CsScReIr4As2 (#123); r2SCAN meta-GGA; atomic volume 20.2 Å^3/atom